Simulation summary

AlPO4 (aluminum phosphate) [P21] / DFT (PBE) / lattice constant a: 5.081 Å / lattice constant b: 8.501 Å / lattice constant c: 5.160 Å / density: 2.088 g/cm³ / mean distance to the nearest neighbour: 1.579 Å / β of the conventional cell: 119.5 °; vs measured: AlPO4 (berlinite, hexagonal, P3121): density = 2.618 g/cm³ (X-ray)